DFT results

At the r2SCAN+rVV10 level, Be and Sn co-doped wurtzite GaN (4.17% and 4.17% of cation sites, respectively) (cell relaxed to zero stress, single Ga44Be2Sn2N48 SQS, all units switched together via the layered hexagonal phase) shows a volume per cation site (at the transition state) of 22.32 Å³, a c/a ratio (at the transition state) of 1.445 and a calculated band gap (at the transition state) of 1.7 eV. According to r2SCAN+rVV10, O-deficient orthorhombic Pca2_1 HfO2 with uncompensated vacancies on 3.12% of the O sites (Hf32O62 supercell of a (001) film at +2% biaxial strain, uniform switching path where polar and spacer layers trade places in function) has a volume per cation site (at the transition state) of 34.22 Å³ and a calculated band gap (at the transition state) of 1.6 eV.